Computed values

compound & system & functional & remark & result \\
\hline
Si(100)-2×1 fully covered by F-Si-Si-F dimers & one impact of a neutral 25 eV Ar atom, incident along the normal, aimed at a point 0.1 Å from the highest Si atom, on a line that passes 0.59 Å from F 1.5 Å above the top and 0.10 Å from Si at the top, slab at 0 K, depths below the host's highest atom, negative above it & r²SCAN molecular dynamics & one trajectory, not a mean & ΔE_pot at 42.2 fs 5.18 eV; ΔE_pot at 61.6 fs 8.54 eV; ΔE_pot at 103.5 fs 12.53 eV; ΔE_pot at 146.3 fs 17.47 eV; ΔE_pot at 215.3 fs 15.12 eV; ΔE_pot at 247.4 fs 12.52 eV \\
clean (100) surface of tungsten & one impact of a neutral 15 eV He atom, incident along the normal, on a line that passes 1.19 Å from W at the top and 1.11 Å from W 1.5 Å below the top, slab at 0 K, depths below the host's highest atom, negative above it & r²SCAN molecular dynamics & one trajectory, not a mean & ΔE_pot at 16.6 fs 8.40 eV; ΔE_pot at 20.6 fs 5.55 eV; ΔE_pot at 23.9 fs 10.03 eV; ΔE_pot at 24.5 fs 8.92 eV; ΔE_pot at 33 fs 1.08 eV; ΔE_pot at 40.7 fs 0.48 eV \\
clean (111) surface of platinum & one impact of a neutral 14.3 eV Xe atom, incident at 45° from the normal, on a line that passes 1.63 Å from Pt at the top and 1.95 Å from Pt at the top, slab at 0 K, depths below the host's highest atom, negative above it & r²SCAN molecular dynamics & one trajectory, not a mean & ΔE_pot at 89.2 fs 4.30 eV; ΔE_pot at 96.3 fs 4.99 eV; ΔE_pot at 128.4 fs 4.53 eV; ΔE_pot at 171.5 fs 4.21 eV; ΔE_pot at 213.3 fs 4.23 eV; ΔE_pot at 255.2 fs 4.01 eV \\
graphite(0001) & one impact of a neutral 56 eV Ar atom, incident along the normal, on a line that passes 0.70 Å from C at the top and 0.72 Å from C at the top, slab at 0 K, depths below the host's highest atom, negative above it & r²SCAN molecular dynamics & the total energy wasn't well conserved; one trajectory, not a mean & ΔE_pot at 27.4 fs 26.31 eV; ΔE_pot at 38.1 fs 35.32 eV; ΔE_pot at 149.8 fs 15.87 eV; ΔE_pot at 326.8 fs 16.22 eV; ΔE_pot at 480.6 fs 18.74 eV; ΔE_pot at 693.3 fs 14.80 eV \\
Si0.5Ge0.5(100), with OH on each dimer's Si and H on its Ge, on alternate sides of the row & recoil ejection of OH from the surface, kick along the outward normal to the group OH as a whole, which has 1 O-Si bond to the surface and whose O lies 0.57 Å below the highest atom, 1.22 nm² cell at 0 K, one trajectory after a recoil of 5.792 eV & r²SCAN molecular dynamics & - & ΔE_pot at 6.97 fs 1.51 eV; ΔE_pot at 15.38 fs 2.95 eV; ΔE_pot at 25.88 fs 4.03 eV; ΔE_pot at 40.88 fs 4.77 eV; ΔE_pot at 58.88 fs 5.06 eV \\